Simulation summary

According to HSE12, a (110)-oriented surface of MgRuNiAl (space group F-43m) (d_slab = 8.4 Å) (remark: doubtful) has a density of states within about 0.2 eV of the Fermi level of 0.368 states/eV per atom.